| crystal | case | theory | remark | result |
|---|---|---|---|---|
| interstitially incorporated Sn in amorphous Si$_{2}$N$_{2}$O | +1 charge state, Fermi level at the middle of the gap, averaged over supercells using the most stable site in each | DD-PBE0 on r2SCAN geometries | not checked against measurements; a learned potential made the glass; the guest binds to a flaw of the glass in some cells | solution energy referenced to the isolated Sn atom -0.47 eV |
| bare Co(0001) substrate | ordered monolayer of the sulfonic acid C10H5F17O3S (R-SO3H → RSO3* + ½ H2, R = 1H,1H,2H,2H-perfluorodecyl), 2.72 molecules/nm², 1 per cell | BEEF-vdW on rev-vdW-DF2 geometries | not checked against measurements | SAM formation energy per molecule vs the unfunctionalized surface and gas-phase precursor (negative if exothermic) -1.86 eV; work function of the unfunctionalized surface 5.14 eV |
| bimolecular gas-phase exchange BHCl$_{2}$ + SiH$_{4}$ → BH$_{2}$Cl + SiH$_{3}$Cl | - | PBE0-D3(BJ)//ωB97X-D3(BJ) | not checked against measurements | singlet TS enthalpy relative to isolated reactants (T = 298 K) 68.7 kJ/mol |
| amorphous phase of In-Ga-Zn-O with 2:1:2 cation stoichiometry | O atom (bonded to 2 In and 2 Zn; 3.98 Å from the defect) at an O vacancy holding one H (charge +1; as H on metal; the missing O was bonded to 2 In and 1 Ga; nearest metals In at 2.0 Å, Ga at 2.0 Å, In at 2.1 Å, Ga at 3.2 Å and Zn at 3.6 Å) | DFT-r2SCAN | not checked against measurements; a learned potential made the glass; includes a lasting rearrangement of the glass; without the cell's charged background, about 0.2 eV higher per unit of positive charge; with the core hole its sign may differ | ΔE$_{B}$(O 1s, initial state) with respect to the pristine-film O average -0.19 eV; initial-state oxygen 1s core-electron binding energy minus that of the same atom without the defect 0.20 eV |
| dangling bond on a Ge atom back-bonded to three Ge atoms, with F added, near the interface between GeO$_{2}$ and Ge(001) | 1.4 Å from interface 2 on the Ge side | DFT-r2SCAN | one site in one model; the site was built around H, so may be tight; a lower structure may be missing; not checked against measurements | ΔE$_{pass}$ (molecular F$_{2}$ reference, E$_{F}$ at Ge midgap, negative if exothermic) -3.23 eV; energy change on passivation by HF, giving off 1/2 H$_{2}$, with the Fermi level at the centre of the germanium band gap (negative if energy is released) -0.42 eV |
| an intermediate of the gas-phase ligand exchange HfCl4 + Ga(CH3)3 → Hf(CH3)Cl3 + Ga(CH3)2Cl | singlet, with both the old and the new bonds, off the path | PBE0-D3(BJ)//ωB97X-D3(BJ) | not checked against measurements | relative enthalpy at 298 K (vs. separated reactants) -39.5 kJ/mol |
| reaction of HF$_{2}$⁻(aq) with the low-k SiOCH model cluster Si(OH)$_{3}$-CH$_{3}$ that cleaves the Si–C bond | 2 extra explicit H2O, [etchant] = 1 M, associative pathway | DLPNO-CCSD(T)/CBS//B3LYP-D4 plus ωB97M-V/SMD solvation | this method missed its lab check | Gibbs free energy of the reactant complex relative to the separated reactants at 25 °C 7.6 kJ/mol; ΔG‡(TS1) vs. separated reactants (Si–F formation, 25 °C) 55.7 kJ/mol; ΔG(INT) vs. separated reactants (adduct, 25 °C) 43.4 kJ/mol; Gibbs free energy of TS2 (Si–C bond cleavage with H transfer) relative to the separated reactants at 25 °C 154.6 kJ/mol; Gibbs free energy change from the separated reactants to the product complex at 25 °C -94.9 kJ/mol |
| m-hafnium dioxide | defect pair of a tungsten-for-hafnium substitution and a tin-for-hafnium substitution (WHf–SnHf), charge -1, spin 1/2, about C1 symmetry, nucleus: O with 2 Hf at 2.01 to 2.09 Å and 1 Sn at 2.09 Å, 3.85 Å from the atom with the most spin | DD-PBE0 on HSE06 geometries | this charge is never the stable one; may be spin-contaminated | ¹⁷O isotropic hyperfine coupling constant 66.9 MHz; ¹⁷O anisotropic HFCC A$_{aniso}$ (A∥ = A$_{iso}$ + 2A_aniso) 8.85 MHz; electric quadrupole interaction constant eQV_zz/h of O-17 -2.60 MHz; ∫(ρ↑ − ρ↓) dV over the atom's Voronoi cell -0.057 electrons |